Simulation summary

gas-phase ion-pair formation e⁻ + SiCl2(py) → SiCl2⁻ + pyridine⁺ + e⁻, py: pyridine by PBE0-D3(BJ)//ωB97X-D3(BJ) (remark: not checked against measurements) → thermodynamic threshold energy at 0 K 8.74 eV
SnCl2 + F⁻ channel of DEA to gaseous SnFCl2 by B2GP-PLYP-D3(BJ)//ωB97X-D3(BJ) (remark: not checked against measurements) → thermodynamic threshold energy at 0 K -0.58 eV
reaction SiF2(NH3)(g) + e⁻ → SiF2⁺(g) + NH3(g) + 2e⁻ by CCSD(T)//ωB97X-D3(BJ) (remark: not checked against measurements) → thermodynamic threshold energy at 0 K 11.38 eV
gas-phase ion-pair formation e⁻ + SiMe(NH2)2 → SiMe(NH2)⁺ + NH2⁻ + e⁻ by B2GP-PLYP-D3(BJ)//ωB97X-D3(BJ) (remark: not checked against measurements) → thermodynamic threshold energy at 0 K 9.98 eV
gas-phase dissociative electron attachment e⁻ + Rh(EtCp)(C2H4)2 → Rh(C2H4)2⁻ + EtCp by PBE0-D3(BJ)//ωB97X-D3(BJ) (remark: not checked against measurements) → thermodynamic threshold energy at 0 K 2.36 eV
gas-phase dissociative electron attachment e⁻ + C3H6 → allyl⁻ + H, parent molecule: propene, allyl: allyl radical by r2SCAN-D4//ωB97X-D3(BJ) (remark: not checked against measurements) → thermodynamic threshold energy at 0 K 3.09 eV
dissociative electron capture by RhCl to give Rh + Cl⁻ in the gas phase by r2SCAN-D4//ωB97X-D3(BJ) (remark: not checked against measurements; a ground state's spin is unsure; an atom's spin-orbit lowering may be too small) → thermodynamic threshold energy at 0 K 0.00 eV
GeH2 + I⁻ channel of DEA to gaseous GeH2I by PBE0-D3(BJ)//ωB97X-D3(BJ) (remark: not checked against measurements) → thermodynamic threshold energy at 0 K -0.96 eV